{"formula": "Cd5Hg2Te7", "sg": "R3m, #160", "xc": "HSE06", "crystal density [g/cc]": 6.232, "average nearest-neighbor distance ⟨d_NN⟩ [Å]": 2.841, "a-axis lattice constant [Å]": 4.642, "lattice constant c [Å]": 79.53, "mean distance between the mercury site and the 4 closest atoms [Å]": 2.842}
{"formula": "Sc2MnMoO6", "sg": "R3", "xc": "r2SCAN", "crystal density [g/cc]": 4.830, "average nearest-neighbor distance ⟨d_NN⟩ [Å]": 2.056, "a-axis lattice constant [Å]": 5.306, "lattice constant c [Å]": 14.24, "mean distance between the molybdenum site and the 6 closest atoms [Å]": 2.064}